Simulation summary

C12H12CdN10O2 (P21/c) by r²SCAN+rVV10 -> ⟨V_Bader⟩(Cd) 15.1 Å3, ⟨V_Bader⟩(C) 9.6 Å3, ⟨V_Bader⟩(O) 18.0 Å3, ⟨V_Bader⟩(N) 12.8 Å3, ⟨V_Bader⟩(H) 4.7 Å3
Al2(HPO3)3 (P63/m) by r²SCAN -> shortest H–P bond length 1.39 Å, shortest P–O bond length 1.51 Å, shortest Al–O bond length 1.82 Å
ZnCoP2O7 (P-1) by r²SCAN+U -> ⟨V_Bader⟩(Zn) 10.2 Å3, ⟨V_Bader⟩(Co) 9.3 Å3, ⟨V_Bader⟩(P) 2.8 Å3, ⟨V_Bader⟩(O) 13.4 Å3
MgMn2Ge4O12 (C2) by r²SCAN+U -> m_h at 8° to the (001) plane normal 2.9 m_e, m_h* (8° from a) 13 m_e, hole mass along the b-axis 15 m_e